Computed values

decomposition of surface-bound CH3OH to surface-bound CH2OH and H on Rh(111) with 11.9 coadsorbed O atoms per nm², simulation cell of 1.01 nm² in the surface plane by harmonic transition-state theory on rev-vdW-DF2 (remark: this method missed its lab check on clean surfaces' barriers; the layer rearranges into a higher form than its reference, and a lower one may exist; the barrier may be too high, as the path starts above the reactants' lowest state) -> log10 of the reverse rate constant in s⁻¹ at 300 °C, per site at unit coverages 11.1
amorphous multicomponent oxide with In, Ga and Zn cations in a mole ratio of 3:1:2, O atom (neighbours In at 2.12 Å (which has 5 O), Zn at 2.15 Å (4 O), In at 2.17 Å (6 O), In at 2.29 Å (6 O)), quenched, defect-free, sample ID 6, 1 eV broadening applied, energy calibrant: measured ZnO peak by LAK with a full core hole on r2SCAN geometries (remark: such values missed their lab check; a learned potential made the glass) -> O K-edge absorption threshold (taken at a cross-section of 0.25 Mb) 531.47 eV, center of gravity of the O K-edge absorption from 528 to 548 eV 538.13 eV, O K-edge XAS peak position (1st of 2 peaks) 532.9 eV, O K-edge absorption peak energy (2nd of 2 peaks) 539.4 eV
4H-silicon carbide, complex formed by a vanadium dopant on a Si site and a C vacancy, in the hh configuration (C on h, Si on h), M = 1 μB (q = +2) and 2 μB (q = +1), metastable structure at q = +2 by HISS (remark: this method missed its lab check) -> ε(+2/+1) − E_v 0.24 eV, E_c − ε(+2/+1) 3.44 eV
La2Si2O7 with an amorphous structure, one Kr atom, at one cell's bottleneck, in a ring of 5 La, 1 Si and 6 O atoms, centred 1.79 Å from the nearest atom of the undisturbed glass, closest contact Kr to O 2.61 Å by PBE0-D3(BJ) on r2SCAN+rVV10 geometries (remark: not checked against measurements; a learned potential made the glass; bonds of the glass change; the energy may include a settling of the glass; a lower path may be missing) -> E_TS − E_gas for permeation (TS: highest point of the easiest path through the glass, gas: free-gas reference state) 3.79 eV, percolation barrier for diffusion through the glass, measured from the deepest site 3.42 eV
wurtzite gallium nitride in P6_3mc, No. 186, Ca_Ga-P_N associate, μ_tot(q = +2) = 1 μB, μ_tot(q = +1) = 0 μB, q = +1 in a metastable atomic configuration by HSE06 hybrid DFT (remark: it has rearranged away from the named sites; one charge is never the lowest (negative U); such energies were too low in their lab check) -> classical (Franck-Condon) emission energy for radiative electron capture at charge +2 1.71 eV, vertical electron photoionization energy of the defect in charge state +1 3.16 eV, vertical transition energy for radiative hole capture, initial charge state +1 0.06 eV, vertical photoionisation energy for hole release from charge state +2 1.51 eV
amorphous indium gallium oxide with an atomic In:Ga ratio of 1:1, O atom (bonded to 1 In and 2 Ga; 3.58 Å from the defect) at an O vacancy (charge +2; the missing O was bonded to 1 In and 2 Ga; nearest metals Ga at 1.8 Å, In at 1.9 Å, Ga at 2.9 Å, Ga at 3.2 Å and In at 3.7 Å) by r2SCAN meta-GGA (remark: such values missed their lab check; a learned potential made the glass) -> nuclear quadrupole coupling constant C_Q of ¹⁷O 4.22 MHz, η (EFG) 0.45
cubic tantalum in Im-3m, No. 229, Li diffusing by the vacancy mechanism, occupying the Ta lattice site, associated with a missing Ta atom by RPBE on r2SCAN geometries (remark: the same calculation in r2SCAN missed its lab check on differences between solutes) -> diffusion activation energy at the equilibrium vacancy concentration 3.50 eV, Q at fixed vacancy concentration 0.56 eV
monoclinic hafnium oxide, Lu_Hf-Lu_Hf associate, μ_tot(q = 0) = 0 μB, μ_tot(q = -1) = 1 μB, q = -1 in a metastable atomic configuration by r2SCAN meta-GGA (remark: one charge is never the lowest (negative U); one vibration describes it poorly; such values missed their lab check) -> effective phonon energy ħΩ in charge state 0, along the 0/-1 configuration coordinate 53 meV, electron–phonon coupling strength (Huang–Rhys factor) in charge state -1, from the geometry of charge state 0 96, effective phonon energy ħΩ in charge state -1, along the 0/-1 configuration coordinate 43 meV
layered hexagonal (held flat) Al0.75Sc0.25N with Zr on 6.25% of the cation sites and compensating vacancies on 2.08% of the cation sites, clamped to the wurtzite phase's (0001) plane at +2% biaxial strain, one quasi-random Al32Sc12Zr3N48 cell by r2SCAN+rVV10 -> cell volume divided by the number of cation sites 21.32 Å³, c/a 1.320, average in-plane stress (positive = tensile, negative = compressive) -10.6 GPa
single N2 molecule in an interstitial position in amorphous 1:2 Ga-Zn oxide, at the edge of a void, where it stays intact as N2 at net charge 0, one N attached to Zn at 2.33 Å and the other with no metal neighbor, electron chemical potential at the CBM, N2 gas reservoir by HSE06 hybrid DFT (remark: a learned potential made the glass; not checked against measurements; without dispersion; one site in one model) -> E^f (q = 0) 0.52 eV
amorphous multicomponent oxide with In, Ga and Zn cations in a mole ratio of 2:1:2, O atom (bonded to 4 In; to 3 In without the defect; 3.16 Å from the defect) at an O vacancy with one H 2.9 Å away (charge -1; as H on metal; the missing O was bonded to 2 Ga and 1 Zn; the metals nearest to the vacant site are In at 2.1 Å, In at 2.1 Å, Zn at 2.2 Å, Zn at 3.3 Å and Ga at 3.4 Å) by LAK on r2SCAN geometries (remark: such values missed their lab check; a learned potential made the glass; it may ionize in a larger cell; metals trap two of the electrons, and in HSE06 such forms are almost never as stable as charge +1; includes a lasting rearrangement of the glass) -> nuclear quadrupole coupling constant C_Q of ¹⁷O 2.80 MHz
Si DB with Si_2O backbonding near the HfO2/Si(001) interface, 0.6 Å into the Si from interface 2, the lower (001) face of Si against HfO2, total charge 0, reaction: Si-H + HF → Si-F + H2 by HISS (remark: one path at one site in one model; not checked against measurements) -> initial-state energy E_IS referenced to the isolated neutral passivated dangling bond and HF(g) 0.10 eV, ΔE_TS relative to a lone neutral passivated DB and HF gas 1.32 eV, final-state energy relative to the isolated neutral passivated site and gas-phase HF -1.16 eV, ΔE of reaction, isolated reactants to isolated products -1.22 eV
first transition state in the aqueous cleavage of the Ga-O bond of Ga(OH)2(H2O)-OZn(OH)(H2O)2 (a cluster model of an oxide of In, Ga, Zn or Sn, such as IGZO or ITO) by HF with H3O⁺, 3 further explicit waters, etchant at 1 mol/L, its parts already together, a path on which the metal first binds the new group; at this point: Ga-F forms by B3LYP-D4/C-PCM -> magnitude of the imaginary frequency ν‡ 104 cm^-1, r(Ga–F, forming) 2.579 Å
GaAs(110) (clean surface), etch step *GaCl2 + Cl2(g) → *GaCl2-Cl + Cl (on 1 As), where Cl is shared with Ga (Cl2 splitting its Cl-Cl bond; once the site has reacted with 2 Cl2), periodic slab with a lateral area of 1.35 nm² by r2SCAN+rVV10 -> change Δp in the outward component of the cell's electric dipole moment from the starting surface to the final state with products adsorbed -0.05 e Å
gas-phase dissociation Hf(SiCl3)(NMe2)3⁺ (rearranged) → Hf(SiCl3)(NMe2)2 + NMe2⁺ (rearranged) by ωB97M-V//ωB97X-D3(BJ) (remark: not checked against measurements) -> 0 K dissociation energy 2.89 eV
otherwise clean Si(001)-2×1, strained by +3.0% in its plane, reaction SiH3* → SiH2* + H* (decomposition of an adsorbed fragment; the group's H moves to a surface Si atom that is two bonds from its site) at the two atoms of one dimer (Si-SiH3 and Si-H), 2.51 nm² cell by RPBE//r2SCAN+rVV10 (remark: not checked against measurements; a bare dimer is flat rather than buckled in some state; its electronic state is in doubt; on this stretched face a flat dimer may be lower) -> E_rxn 0.72 eV
α-quartz silica in P3_221, No. 154, N_O-Zr_Si associate, charge +2, spin 1/2, about C1 symmetry, nucleus: Si with 4 O at 1.58 to 1.74 Å, 2.74 Å from the atom with the most spin by DD-PBE0 on HSE06 geometries -> ∫(ρ↑ − ρ↓) dV over the atom's Voronoi cell 0.002 electrons
anatase TiO2(001) after O-to-Cl exchange of 7.0 O atoms/nm² (2 Cl per O removed), starting from the clean surface, lateral cell area of 1.28 nm² by r2SCAN+rVV10 (remark: a rebuilt layer, which a real surface needn't reach; from a provisional projection; the starting surface has a lower form) -> initial mean ICOHP of intact Ti–O backbonds, surface Ti later bonded to 1 added Cl -4.38 eV, avg. ICOHP (Ti–O back bonds, intact), after modification, surface Ti bound to 1 added Cl -4.71 eV
splitting of the Si–Br bond in Si(SiH3)3–Br (a cluster mimicking Si after halogen-based etching) by molecular water under aqueous conditions, +4 explicit H2O, pure H2O, associative by PBE0-D3(BJ)/SMD//B3LYP-D4 (remark: this method missed its lab check; the change with temperature is unreliable; rough, as its top isn't a saddle) -> log10 of the pseudo-first-order Eyring rate constant per bond in s⁻¹ at 80 °C in pure water 5.7, log10 of the pseudo-first-order Eyring rate constant per bond in s⁻¹ at 160 °C in pure water 5.6
amorphous InGaZnO4 with 6.9 OH groups/nm², C atom (in C6H14O2Ti; bonded to 3 H and C; one of 4 alike) of the adsorbed product of the step O-H* + O-Ti(OiPr)3* → (O)2Ti(OiPr)2* + iPrOH (earlier: Ti(OiPr)4 binds at O-H and loses OiPr as iPrOH), adsorbed at an areal density of 0.86/nm² by r2SCAN+rVV10 (remark: one small patch, and a learned potential made the glass; the surface is metastable, as it has a lower form; the product may have lower forms) -> r(C-H) 1.09 Å, bonded C–C distance 1.52 Å, Δz above the uppermost heavy atom of the adsorbate-free surface 3.1 Å
SiO2/Al0.25Ga0.75N structure with polar interfaces, N atom (bonded to 2 Al at 1.80 Å and 1 Ga at 1.85 Å; 0.0 Å from the defect's centre; 1.1 Å into the Al0.25Ga0.75N from the interface at the N face (000-1) of Al0.25Ga0.75N) at an N dangling bond (backed by two Al and one Ga) (charge -1; 1.1 Å into the Al0.25Ga0.75N from the interface at the N face (000-1) of Al0.25Ga0.75N) in a stack by PBEsol ΔSCF on HSE06 geometries (remark: atoms' shifts narrowly missed their lab check; one small model of the interface) -> N 1s core-level shift relative to the mean binding energy inside defect-free Al0.25Ga0.75N -1.94 eV, N 1s ΔBE (initial-state part, ref. mean BE inside Al0.25Ga0.75N without the defect) -2.24 eV, final-state contribution to the N 1s binding-energy shift relative to the mean line inside defect-free Al0.25Ga0.75N 0.30 eV
ordered Hf0.5Zr0.5O2 in Pc, No. 7, Co_Hf, polar orthorhombic phase, Hf and Zr in alternate (001) planes, charge +1, spin 1, about C1 symmetry, nucleus: Zr with 7 O at 2.08 to 2.29 Å, 3.63 Å from the atom with the most spin by PBEsol on HSE06 geometries (remark: not checked against measurements; a lower, rearranged state exists; the ground state is unsure; another electronic state than HSE06's) -> quadrupolar coupling constant of ⁹¹Zr 30.4 MHz
gas-phase dissociative ionization e⁻ + Sc(SMe)3 → Sc(SMe)2⁺ + SMe + 2 e⁻ by PBE0-D3(BJ)//ωB97X-D3(BJ) (remark: not checked against measurements) -> 0 K thermochemical threshold energy 9.73 eV
interstitial Cl in amorphous In-Ga-Zn oxide (In:Ga:Zn = 3:2:1), charge -1, as a chloride ion, with Cl bonded to In at 2.60 Å, In at 2.85 Å by r2SCAN meta-GGA (remark: a learned potential made the glass) -> highest local vibrational mode frequency of the defect (harmonic, frozen host) 240 cm^-1, Bader charge on that Cl atom -0.68 e
tetragonal ordered Mg0.5Zn0.5Se in P-4m2, No. 115, Sb_Mg, alloy with ordered site occupancies by r2SCAN+rVV10 with HSE06 band edges -> lowest charge state that is stable -1 e
aqueous conversion of [RuO3(C2H5NO2)(H2O)] (trigonal bipyramidal, triplet, ligand bound by 1 amine N, protonated at carboxyl O) to [RuO2(C2H4NO2)(OH)(H2O)] (octahedral, singlet, ligand bound by 1 amine N and 1 carboxyl O), balanced by liquid water; ligand, in any protonation state: glycinate by r2SCAN-D4/SMD//B3LYP-D4 with no outer waters (remark: not checked against measurements) -> standard ΔG at 25 °C 3.7 kJ mol⁻¹
β-Si3N4(0001) with 6.0 NH2 and 6.0 NH per nm², etch step (*N)2(*NH)SiF + HF(g) → (*N)2SiF2···*NH2 (HF adding across the Si-N back bond (to *NH), with a neighbouring group of the surface as the proton's relay), 1.50 nm² cell by HSE06-D3(BJ)//r2SCAN+rVV10 (remark: not checked against measurements; other bonds change too) -> reaction energy from the separated reactants to the product 0.20 eV
B3-type GaN with cation-site occupancies of 25% Mg and 25% Ge, 0 GPa, Ga24Mg12Ge12N48 quasirandom supercell, single configuration by HSE06 on r2SCAN+rVV10 geometries (remark: not checked against measurements) -> energy relative to the wurtzite phase 28.1 meV per formula unit
amorphous indium gallium oxide with an atomic In:Ga ratio of 2:1, In atom (bonded to 6 O; 2.60 Å from the defect) at interstitial H (charge +1; as a hydroxyl; nearest metals In at 2.5 Å, In at 2.5 Å, In at 2.6 Å, In at 2.9 Å and Ga at 3.0 Å) by LAK on r2SCAN geometries (remark: such values missed their lab check, which had only other elements; a learned potential made the glass) -> ¹¹⁵In NQCC (C_Q) 279 MHz
single Ta adatom on monolayer WS2 by rev-vdW-DF2 (remark: the same calculation in r2SCAN+rVV10 missed its lab check on metal adatoms; a closer site of lower spin may have been missed; the adatom is metastable, as it's lower once it enters or rearranges the surface) -> adsorption energy relative to the free atom (negative = bound) -2.244 eV
monoclinic zirconia, N_O, O site type: 3 × Zr at mean 2.09 Å, spin polarization 0 μB at q = +3 and 1 μB at q = +2, metastable minimum used for q = +2 by r2SCAN meta-GGA (remark: one charge is never the lowest (negative U); the spin is unsure) -> configuration coordinate displacement ΔQ for the +3/+2 transition 4.64 amu^½ Å, largest single-atom relaxation between charge states +3 and +2 0.80 Å
reaction AlH(N(CH3)3)* → AlH* + N(CH3)3* on Al/Cu-terminated θ-CuAl2(101) by harmonic transition-state theory on rev-vdW-DF2 (remark: this method missed its lab check on barriers) -> log10 of the forward rate coefficient in s⁻¹ at 200 °C 5.8, log10 of the forward rate coefficient in s⁻¹ at 300 °C 7.2, log10 of the forward rate coefficient in s⁻¹ at 400 °C 8.2, log10 of the reverse rate constant in s⁻¹ at 300 °C, per site at unit coverages 8.2